- HfSnSSe3 (space group P3m1), neutral Hf vacancy, 24-atom cell: r²SCAN+D3(BJ) (remark: doubtful: the moment doesn't fit the electron count, so bands are partly filled on this k-mesh) calculated widest gap in the density of states around EF 0.232 eV, calculated HOMO-LUMO gap 0.000 eV
- magnesium zinc selenide MgZnSe2 (space group P3m1, No. 156), neutral Zn on the Mg site (Zn(Mg)) (site 2 of 3), 36-atom simulation cell: HSE06@PBE calculated widest gap in the density of states around EF 2.618 eV, calculated HOMO-LUMO gap 2.618 eV